Ba1 Pt1 Sn1 (P6̄m2) was studied in LAK, where its density of states within about 0.4 eV of the Fermi energy equals 0.806 states/eV per atom.
Ir3 Ni1 Pd2 Sc6 (Cmmm) was studied in optB88-vdW, where its density of states within about 0.4 eV of the Fermi energy equals 0.588 states/eV per atom.